First-principles data

| Compound | System | Method | Remark | a_iso(¹¹B) [MHz] | A_dip(¹¹B) (A∥ = A_iso + 2A_dip) [MHz] |
|---|---|---|---|---|---|
| zinc blende boron nitride | H-vacancy pair (H_{i}–v_{B}), charge +1, spin 3/2, about C3v symmetry, nucleus: B with 4 N at 1.53 to 1.57 Å, 1.53 Å from the atom with the most spin, mean of 6 alike | HSE06 hybrid DFT | a state with opposed spins is lower; not HSE06's ground state; in a test radical the isotropic part was over 25% off the all-electron value | -7.11 | 1.05 |